First-principles data

C26H20N4O18Tb2(10-1) surface in P-1, H (out of CH) termination above 2 H (out of CH2O), O, half a plane of C2H2O2, CO (out of CH2O), C (out of CH) and C2H | r2SCAN+rVV10 (remark: 4f levels left out) | filled surface states above valence top: 0.35 eV | tensile surface stress averaged over directions: 0.1 N/m
SrCuScS3 in Cmcm, N on S's site, site 4c at 0 0.93 0.25, in the growth that favours it most | r2SCAN with HSE06 band edges | formation energy with Fermi level at valence band top (charge +1): 3.49 eV | formation energy with Fermi level at valence band top (charge 0): 3.09 eV | formation energy with Fermi level at valence band top (charge -1): 3.12 eV